Simulation summary

Formula, Symmetry, Method, Remark, E_form [eV/atom]
Y₄InZn, P4/mmm, WC, -, -0.30
BaCaPtAl, R3m, r²SCAN, -, -0.69
Ti₃Ta₃Si₄, Amm2, HSE, doubtful: it includes the strain energy of another functional's geometry, -0.83
IrNiSi, P4₂/mmc, GAM, -, -0.56
MgBiAsO₄, Cm, r²SCAN+D3(BJ)-ATM, -, -1.68
AgInSnTe₃Se, P1, optB88-vdW, doubtful: it includes the strain energy of another functional's geometry, -0.22
Pb₂Sn₂Se₂TeS, Cm, rSCAN, doubtful: it includes the strain energy of another functional's geometry, -0.48
HfNbPd₄, Pmmm, HSE, doubtful: it includes the strain energy of another functional's geometry, -0.75
Cu₂As, Fm3̄m, HSE, -, -0.03
HfVGa, P4/nmm, GGA-PBEsol, -, -0.38
Ir4As4TeSe3, R3, LDA, doubtful: it includes the strain energy of another functional's geometry, -0.50
SrLa₂Se₃, P3̄m1, LDA, -, -2.06
La₄O₄BrClI₂, I4mm, GGA-PBEsol, doubtful: it relaxed to a cell whose proportions differ from the given one's by over 8%, -3.04
Zr₄AuAg, P4/mmm, optB86b-vdW, doubtful: it includes the strain energy of another functional's geometry, -0.28
CaGa2Te4, Cccm, GGA-PBEsol, -, -0.67
SnSi₃, Pmmn, HSE, -, 0.10